Calculated properties

According to r²SCAN shifted to the HSE06 gap, C-type gallium metaphosphate (space group No. 9) has a RI (long-wavelength limit) of 1.61, an electronic dielectric constant of 2.58, a refractive index n (λ = 589 nm) of 1.62, a Δn(λ → ∞) of 0.015, a Δn at 589 nm of 0.016 and an Abbe value of 84.
At the r²SCAN shifted to the HSE06 gap level, Ru2KRb3O8 (space group No. 164) shows a RI (long-wavelength limit) of 1.84, an electronic dielectric constant of 3.38, a refractive index n (λ = 589 nm) of 1.91, a Δn(λ → ∞) of 0.067, a Δn at 589 nm of 0.069 and an energy at which direct absorption first reaches 1 per micrometre of 2.68 eV.
At the r²SCAN+rVV10 shifted to the HSE06 gap level, WMo3S8 (space group P-6m2) shows a RI (long-wavelength limit) of 3.43, an electronic dielectric constant of 11.7, a refractive index n (λ = 589 nm) of 4.35, a Δn(λ → ∞) of 0.777, a Δn at 589 nm of 1.745 and an energy at which direct absorption first reaches 1 per micrometre of 2.08 eV.
At the r²SCAN shifted to the HSE06 gap level, GdPb4Sb3O13 (space group No. 160) shows a RI (long-wavelength limit) of 2.18, an electronic dielectric constant of 4.76, a refractive index n (λ = 589 nm) of 2.26, a Δn(λ → ∞) of 0.001, a Δn at 589 nm of 0.006 and an energy at which direct absorption first reaches 1 per micrometre of 3.00 eV.
According to r²SCAN shifted to the HSE06 gap, Be2MgBaF8 (space group No. 12) has a RI (long-wavelength limit) of 1.38, an electronic dielectric constant of 1.92, a refractive index n (λ = 589 nm) of 1.39, a Δn(λ → ∞) of 0.013, a Δn at 589 nm of 0.013 and an Abbe value of 120.
At the r²SCAN+rVV10 shifted to the HSE06 gap level, CH6N2 (space group P21/c) shows a RI (long-wavelength limit) of 1.57, an electronic dielectric constant of 2.45, a refractive index n (λ = 589 nm) of 1.58, a Δn(λ → ∞) of 0.018, a Δn at 589 nm of 0.019 and an Abbe value of 63.
At the r²SCAN shifted to the HSE06 gap level, NaBiC2O6 (space group No. 26) shows a RI (long-wavelength limit) of 1.85, an electronic dielectric constant of 3.41, a refractive index n (λ = 589 nm) of 1.88, a Δn(λ → ∞) of 0.175, a Δn at 589 nm of 0.189 and an Abbe value of 35.
At the r²SCAN shifted to the HSE06 gap level, LiK7Si8 (space group No. 205) shows a RI (long-wavelength limit) of 2.58, an electronic dielectric constant of 6.67, a refractive index n (λ = 589 nm) of 3.09, an energy at which direct absorption first reaches 1 per micrometre of 2.36 eV, a theoretical E_onset − Eg of 0.05 eV and an energy at which direct absorption first reaches 10 per micrometre of 2.45 eV.
At the r²SCAN+rVV10 shifted to the HSE06 gap level, Fr2TlInCl6 (space group Fm-3m) shows a RI (long-wavelength limit) of 1.83, an electronic dielectric constant of 3.37, a refractive index n (λ = 589 nm) of 1.89, an Abbe value of 20, an energy at which direct absorption first reaches 1 per micrometre of 4.00 eV and a theoretical E_onset − Eg of 0.72 eV.
According to r²SCAN+rVV10 shifted to the HSE06 gap, CdLuCsTe3 (space group No. 63) has a RI (long-wavelength limit) of 2.53, an electronic dielectric constant of 6.43, a refractive index n (λ = 589 nm) of 2.78, a Δn(λ → ∞) of 0.179, a Δn at 589 nm of 0.260 and an energy at which direct absorption first reaches 1 per micrometre of 2.49 eV.
According to r²SCAN+U shifted to the HSE06 gap, Co2BaSi2O7 (space group No. 15) has a RI (long-wavelength limit) of 1.72, an electronic dielectric constant of 2.97, a refractive index n (λ = 589 nm) of 1.74, a Δn(λ → ∞) of 0.022, a Δn at 589 nm of 0.023 and an Abbe value of 51.
At the r²SCAN shifted to the HSE06 gap level, vaterite-type YBO3 (space group C2/c) shows a RI (long-wavelength limit) of 1.78, an electronic dielectric constant of 3.17, a refractive index n (λ = 589 nm) of 1.80, a Δn(λ → ∞) of 0.010, a Δn at 589 nm of 0.010 and an Abbe value of 66.
At the r²SCAN shifted to the HSE06 gap level, Mg3Sr2H10 (space group No. 12) shows a RI (long-wavelength limit) of 1.94, an electronic dielectric constant of 3.76, a refractive index n (λ = 589 nm) of 2.01, a Δn(λ → ∞) of 0.015, a Δn at 589 nm of 0.018 and an Abbe value of 20.
According to r²SCAN shifted to the HSE06 gap, RhLi2NaH6 (space group No. 164) has a RI (long-wavelength limit) of 1.76, an electronic dielectric constant of 3.10, a refractive index n (λ = 589 nm) of 1.80, a Δn(λ → ∞) of 0.059, a Δn at 589 nm of 0.070 and an Abbe value of 26.
According to r²SCAN shifted to the HSE06 gap, BiTeO4 (space group No. 9) has a RI (long-wavelength limit) of 2.24, an electronic dielectric constant of 5.01, a refractive index n (λ = 589 nm) of 2.32, a Δn(λ → ∞) of 0.093, a Δn at 589 nm of 0.109 and an Abbe value of 22.
At the r²SCAN+rVV10 shifted to the HSE06 gap level, InSe3 (space group No. 1) shows a RI (long-wavelength limit) of 2.84, an electronic dielectric constant of 8.04, a refractive index n (λ = 589 nm) of 3.31, a Δn(λ → ∞) of 0.371, a Δn at 589 nm of 0.640 and an energy at which direct absorption first reaches 1 per micrometre of 1.68 eV.